Simulation summary

At the DFT-r2SCAN level, Ca₂Mg(BO₃)₂ (#166) shows a field gradient Vzz (O) of -5.01 ×10²¹ V/m², a field gradient's asymmetry (O) of 0.74, a quadrupole coupling size (O) of 3.10 MHz and a highest NQR line (O) of 0.856 MHz.